First-principles data

crystal	method	remark	result
reaction of adsorbed cyclo[C(CHCH2)CHCHCHCHCH] with adsorbed O to adsorbed cyclo[C(CHCH)CHCHCHCHCH] and OH on Ru(0001)	harmonic transition-state theory on r2SCAN+rVV10//rev-vdW-DF2	the same calculation in rev-vdW-DF2 missed its lab check on barriers	log10 k_fwd (s⁻¹ per site, unit coverages) at 200 °C -3.4; log10 k_fwd (s⁻¹ per site, unit coverages) at 300 °C -0.5; log10 k_fwd (s⁻¹ per site, unit coverages) at 400 °C 1.6; log10 of the backward rate constant in site⁻¹ s⁻¹ at 300 °C and unit coverages 3.8
dissociation of adsorbed MoOBr2 into adsorbed MoBr2 and O on Mo(321)	harmonic transition-state theory on rev-vdW-DF2	this method missed its lab check on barriers; a pose with a barely broken bond is lower; further bonds break past the saddle	base-10 logarithm of the forward reaction rate constant in s⁻¹ at 200 °C 10.6; base-10 logarithm of the forward reaction rate constant in s⁻¹ at 300 °C 11.1; base-10 logarithm of the forward reaction rate constant in s⁻¹ at 400 °C 11.4